Computed values

[r2SCAN+rVV10] AlMe3 adsorbed on Si(111), with one F on each top Si atom, coverage 0.87 per nm², intact (remark: not checked against measurements; an idealized termination): adsorption energy with respect to half a free trimethylaluminium dimer = 0.18 eV
[r2SCAN+rVV10] Gd-doped zinc-blende GaN (25% of cations replaced), fully relaxed, single Ga36Gd12N48 SQS: average Bader charge of Ga = 1.61 e, average Bader charge of Gd = 1.87 e, average Bader charge of N = -1.67 e
[GGA-PBEsol] Al4Ca (I4/mmm), jump of one host Al atom into a neighboring Al vacancy, 2.65 Å jump with fractional vector 0, 0.5, 0.14, from the 4d Al site to the 4e Al site (remark: not checked against measurements): migration barrier = 0.11 eV, reverse barrier height Eb(reverse) = 0.00 eV
[r2SCAN on r2SCAN+rVV10 geometries] Mo(110)-(2×1) with 0.5 ML of O in threefold hollow sites, Hf atom (in Cl3Hf; bonded to 3 Cl, and to 2 O and Mo of the surface) of the adsorbed product of the step HfCl4 → HfCl3* + Cl*, adsorption density 0.89 nm⁻² (remark: the product may have lower forms): Bader charge on Hf in the ground state = 2.34 e, atoms-in-molecules (AIM) charge on Hf with the core vacancy present and its charge counted = 2.20 e, Bader electrons gained by the adsorbate upon core-hole creation (overestimates the charge transfer) = 0.99